We ran SevenNet-0 (machine-learned potential) on the (101) surface of CoNiSi4 (space group P4/mmm) (12.3 Å film) and found that its surface energy is 0.85 J/m2.